crystal, system, method, remark, result
α-cristobalite SiO2(101) surface with 4.9 single silanol groups per nm², "C atom (in C10H24N3O3W; bonded to 3 H and N) of the adsorbed product of the step O-W(NtBu)2(NMe2)* + O3 → O-W(NtBu)2(NMeCH2-OOOH)* (earlier: W(NtBu)2(NMe2)2 binds at O-H and loses NMe2 as HNMe2), coverage 0.61 per nm²", HSE06 ΔSCF on r2SCAN+rVV10 geometries, not checked against measurements; the product may have lower forms, ΔBE(C 1s) relative to C coordinated to 3 H and one N in gaseous W(NtBu)2(NMe2)2 0.38 eV
hydroxylated (001) surface of monoclinic HfO2 with 7.6 bridging OH groups per nm², "C atom (bonded to 3 H and N; one of 6 alike) of intact adsorbed HfCp(NMe2)3, coverage 0.95 per nm²", r2SCAN ΔSCF on r2SCAN+rVV10 geometries, "not checked against measurements; partly dissociated, with a bond stretched by over 18%; at best metastable, as a reacted form is lower", shift in C 1s core-electron binding energy (CEBE) from C coordinated to 3 H and one N in an isolated HfCp(NMe2)3 molecule -0.55 eV; initial-state component of the C 1s chemical shift with respect to C with one N and 3 H neighbours in cyclopentadienyl tris(dimethylamino)hafnium vapour 0.35 eV; core-hole screening contribution to the C 1s BE shift (referenced to C with 3 H and one N as bonded neighbors in HfCp(NMe2)3 vapor) -0.90 eV